First-principles data

VSn3O5 (No. 14) | r2SCAN | net magnetization 0.00 μ_B/atom
Ga2InLuO6 (No. 61) | r2SCAN | net magnetization 0.00 μ_B/atom
Pd3B2 (No. 12) | r2SCAN | net magnetization 0.00 μ_B/atom
V3O4 (P-1) | r²SCAN+U | net magnetization 0.00 μ_B/atom
Cu2Ni2O5 (P-1) | r²SCAN+U | net magnetization 0.22 μ_B/atom
FeAsTe (No. 14) | PBEsol | net magnetization 0.00 μ_B/atom
BiCuC2O6 (No. 194) | r²SCAN+rVV10 | net magnetization 0.00 μ_B/atom
TiPdO4 (No. 13) | r²SCANh | net magnetization 0.00 μ_B/atom
WTaCaC (No. 63) | r2SCAN (remark: the magnetic order is undecided) | net magnetization 0.01 μ_B/atom
NiBSb2 (P21/c) | r²SCAN+rVV10 | net magnetization 0.00 μ_B/atom
GaMoO2 (P2/m) | r2SCAN | net magnetization 0.00 μ_B/atom
CoSr5P4 (No. 2) | r2SCAN (remark: the magnetic order is undecided) | net magnetization 0.07 μ_B/atom
WCrMn2O6 (No. 1) | r²SCAN+U (remark: the magnetic order is undecided) | net magnetization 0.60 μ_B/atom
SbO2F (No. 14) | r2SCAN | net magnetization 0.00 μ_B/atom
Mn5GeB2 (No. 140) | r2SCAN | net magnetization 1.33 μ_B/atom
Ta2Au2Ge (I4/mmm) | r2SCAN | net magnetization 0.00 μ_B/atom